Q: What does PBEsol give for Sn on the P site (4-fold site) in LiP [P2_1/c] (1 in 32) (remark: doubtful)?
A: The substitution energy is 1.29 eV.

Task: estimate the r2SCAN result for F substituting for C (6-fold site) in rhombohedral Al4C3 [R-3m] (1 in 21).
Answer: substitution energy -0.68 eV

Task: estimate the r2SCAN+rVV10 result for Cl on the Ge site in Ge2As2Te5 [P-3m1] (1 in 8).
Answer: substitution energy -0.05 eV

Q: What does r2SCAN give for Sc on the Hf site in Hf2MnPd9 [P4/mmm] (1 in 4)?
A: The substitution energy is 0.16 eV.